DFT results

- Al6 La2 Pt1 Si4(10-11) slab (R-3m), film thickness 3.6 Å: mBEEF computed bandgap energy 0.00 eV